hybrid DFT (HSE06) gives monoclinic Ca<sub>3</sub>Mo<sub>2</sub>Si<sub>4</sub>O<sub>14</sub> (#15) a size of the largest magnetic moment inside any molybdenum atomic sphere of 1.53 μB. DFT (r2SCAN) predicts that tetragonal Ra<sub>2</sub>ScO<sub>3</sub>F (#107) has a shortest Sc–O bond length of 2.01 Å, a shortest Sc–F bond length of 2.44 Å, a shortest Ra–O bond length of 2.78 Å and a shortest Ra–F bond length of 2.80 Å.